| Formula | Symmetry | Case | Functional | Average DOS within approximately ±0.4 eV of the Fermi level [states/eV per atom] |
|---|---|---|---|---|
| tetragonal Sc2AuAg3 | P4mm, No. 99 | Ga at the Au position, 1 in 4 | vdW-DF3-opt2 | 0.361 |